Task: estimate the DFT (r2SCAN) result for monoclinic zirconium dioxide (remark: doubtful: it includes the strain energy of another functional's geometry).
Answer: total energy relative to the CaF₂-type structure -56.35 meV per atom

Q: What does PET-OMAD-S (machine-learned potential) give for Zr5SiN8 (F-43m)?
A: The polycrystalline longitudinal elastic wave velocity vl is 7.950 km/s, the vt (polycrystal) is 4.267 km/s and the elastic-constant Debye temperature TD is 610.9 K.